DFT results

[rev-vdW-DF2] dissociation of adsorbed TiHF into adsorbed TiH and F on the N/Ti-terminated TiN(100) surface (remark: this method puts whole depositions too far uphill): reaction energy relative to isolated adsorbed species, without coadsorbate interactions = 1.48 eV
[detailed balance with unit sticking on optB88-vdW//rev-vdW-DF2] SiH2Cl2 on W(110) (remark: the same calculation in rev-vdW-DF2 missed its lab check on binding energies; some starts fell apart, so it may be short-lived): log10 of the desorption rate constant in s⁻¹ at 200 °C = -10.0, log10 of the desorption rate constant in s⁻¹ at 300 °C = -5.3, log10 of the desorption rate constant in s⁻¹ at 400 °C = -2.1
[r2SCAN ΔSCF on r2SCAN+rVV10 geometries] adsorbate-free Mo (110) facet, C atom (in CH3; bonded to 3 H, and to 3 Mo of the surface) of the adsorbed product of the step GaMe3 → GaMe2* + Me*, adsorbed at an areal density of 0.89/nm² (remark: its lab check passed, but had no case like this; the product may have lower forms): C 1s core-level binding energy (CLBE, Fermi-level reference, aligned to one measured peak) = 284.20 eV
[HSE06 ΔSCF on r2SCAN+rVV10 geometries] amorphous Al2O3 with 7.2 OH per nm², C atom (bonded to 3 H and N; C-N 1.46 Å) of intact adsorbed Mo(NMe2)4, coverage 0.90 per nm² (remark: its lab check passed, but had no case like this; one small patch, and a learned potential made the glass; the surface is metastable, as it has a lower form; at best metastable, as a reacted form is lower): C 1s BE (vs. E_vac of the adsorbate-free surface, one-point calibration to experiment) = 290.16 eV